Simulation summary

When the transition state for diffusion of H into the Si/Ti-terminated TiSi(210) surface (axes b < c < a, the most weakly bound atom of an adsorbed layer of 10.3 H atoms/nm² (10 per cell), with the others left on the surface, between its most stable site up to 2.15 Å deep and that 2.15 to 4.3 Å deep) is calculated with rev-vdW-DF2 (remark: the saddle leads to a state with another adatom moved), the H height above the topmost atoms of the clean surface is -2.81 angstrom, the distance from the hydrogen atom to its nearest silicon neighbor is 1.72 angstrom, the distance from the hydrogen atom to its nearest titanium neighbor is 1.72 angstrom, the distance from H to its nearest H neighbor in the adlayer is 3.66 angstrom and the Bader charge on H is -0.66 e.